r2SCAN+rVV10 predicts that orthorhombic C12H12HoNaO12 (110) [C2221, #20] (terminated by 2 H (out of H2O), with O (out of H2O) and H beneath, from the bulk band edges) (remark: 4f levels left out) has an electron affinity of 3.6 eV.
PBE0 gives a nearest-neighbor C_O–Hf_Ga pair in beta-Ga2O3 (remark: C_O–Hf_Ga(+5) may not be converged; the host may rearrange around C_O–Hf_Ga(+5)) a binding energy (positive if they attract) (C_O(+4) + Hf_Ga(+1) → C_O–Hf_Ga(+5)) of -2.11 eV.